First-principles data

- m-ZrO2, Cl-for-O substitution, charge 0, spin 1/2, on the O site with 3 Zr at a mean 2.09 Å, about C1 symmetry, nucleus: Zr with 6 O at 2.10 to 2.27 Å and 1 Cl at 2.44 Å, with the most spin: HSE06 (remark: not checked against measurements) quadrupole coupling eQVzz/h of ⁹¹Zr -24.9 MHz, field-gradient asymmetry η 0.19